{"formula": "PdSnS", "sg": "P213", "xc": "hybrid DFT (HSE06)", "calculated Eg [eV]": 0.3}
{"formula": "Hf6N5", "sg": "C2/m", "case": "dilute Co solute", "xc": "DFT (r2SCAN)", "ΔH_sol(Co) [eV]": 1.73, "heat of solution of cobalt at its solubility limit [eV]": 2.21, "relaxation volume of the Co solute [Å³]": 11.2}
{"formula": "Ta2Te3", "sg": "C2/m", "xc": "r2SCAN+D4", "interlayer slip barrier per unit area [meV Å⁻²]": 1.83, "sliding energy barrier (higher value if there are two interlayer gaps) [meV Å⁻²]": 1.83}
{"formula": "CoRu6In", "sg": "P4/mmm", "xc": "DFT (r2SCAN)", "crystallographic density Dx [g/cm³]": 11.54, "E_compound − E_competing phases [meV/atom]": 274, "atomization energy per atom [eV atom⁻¹]": 5.38, "N(EF) [per eV per atom]": 1.14}
{"formula": "Au2Sn3", "sg": "P63/mmc", "xc": "r2SCAN+rVV10, with faces that a learned potential relaxed and DFT didn't", "E_form of a 5 nm particle from MLFF-relaxed slabs not re-relaxed in DFT [eV atom⁻¹]": 0.052}
{"formula": "CoIr2", "sg": "Immm", "case": "lead dissolved at low concentration", "xc": "DFT (r2SCAN)", "ΔH_sol(Pb) [eV]": 1.85, "heat of solution of lead at its solubility limit [eV]": 1.85, "relaxation volume of the Pb solute [Å³]": 8.6}
{"formula": "NdVO3", "sg": "Pnma", "case": "(121)-oriented surface", "xc": "DFT (r2SCAN)", "E_surf [J m⁻²]": 1.4}
{"formula": "In3AlN4", "sg": "Cm", "xc": "an optimally tuned hybrid (PBE-based)", "tuned percentage of short-range HF exchange [%]": 17.7, "spread of the Wannier function used for tuning [Å²]": 2.13}
{"formula": "YMo2Fe5Co5", "sg": "P-1", "xc": "DFT (r2SCAN)", "shear elastic modulus [GPa]": 61, "E-modulus [GPa]": 162}
{"formula": "beta-As2Te3", "sg": "R-3m", "xc": "hybrid DFT (HSE06)", "calculated min. direct gap [eV]": 0.41, "calculated band gap including spin-orbit coupling [eV]": 0.21, "expt.": "As2Te3 (C2/m): band gap 1.0 eV (298 K); As2Te3 (monoclinic, C2/m): band gap 1.0 eV (0 K)"}
{"formula": "Na2TiGeO5", "sg": "P4/nmm", "xc": "hybrid DFT (HSE06)", "calculated min. direct gap [eV]": 5.56, "calculated band gap including spin-orbit coupling [eV]": 5.37, "crystallographic density Dx [g/cm³]": 3.59, "E_compound − E_competing phases [meV/atom]": -19, "expt.": "density 3.56 g/cm³ (single crystal, X-ray density, X-ray diffraction)"}
{"formula": "ErPaO4", "sg": "P4/mmm", "xc": "DFT (r2SCAN)", "V/N [Å^3/atom]": 13}